| crystal | symmetry | method | ΔEf [eV atom⁻¹] |
|---|---|---|---|
| LiPb3SiSe4Br3 | No. 147 | hybrid DFT (HSE06) | -0.85 |
| Ag2HgSnSeS3 | No. 8 | r2SCAN+rVV10 | -0.28 |
| W10Hg3Si16 | I4/mmm | r2SCAN+rVV10 | -0.19 |
| Y4Mg3Si2 | No. 10 | DFT (r2SCAN) | -0.38 |
| ZnAlPS | No. 31 | DFT (r2SCAN) | -0.87 |
| Li3Ga2N3 | No. 166 | hybrid DFT (HSE06) | -0.48 |
| HfTaSe4 | No. 10 | r2SCAN+D4 | -1.20 |
| Y3Pd3Ga8 | Immm | DFT (r2SCAN) | -0.78 |
| Rb2Hg2PdI8 | No. 12 | r2SCAN+rVV10 | -0.75 |
| TiNb2O6 | P42/mnm | r2SCAN+U | -3.00 |
| La2O(CO3)2 | No. 84 | r2SCAN+rVV10 | -2.57 |
| RbSc(CO3)2 | R-3 | DFT (r2SCAN) | -2.27 |